First-principles data

formula, space group, theory, remark, result
hexagonal close-packed barium metal, -, r2SCAN, -, density of states N(E) averaged over approximately E_F ± 0.4 eV 1.734 states/eV per atom; isotropically averaged Drude plasma energy 2.153 eV; free-carrier plasma energy in the ab plane 2.165 eV; Drude plasma frequency for light polarized along c 2.128 eV; directionally averaged resistivity–mean free path product 31.38 10⁻¹⁶ Ω m²; product of resistivity and electron mean free path in the ab plane 32.14 10⁻¹⁶ Ω m²
MgCd5, P-62m, RPBE, doubtful: it relaxed to a cell whose proportions differ from the given one's by over 8%, density of states N(E) averaged over approximately E_F ± 0.4 eV 0.314 states/eV per atom
CsCl-type YTl, Pm-3m, PBEsol, -, density of states N(E) averaged over approximately E_F ± 0.4 eV 0.687 states/eV per atom
Zr3Al, Pm-3m, PBE, -, "density of states N(E) averaged over approximately E_F ± 0.4 eV 0.878 states/eV per atom; mixing enthalpy (reference states: Zr and Al, both in space group Fm-3m) -334.6 meV/atom"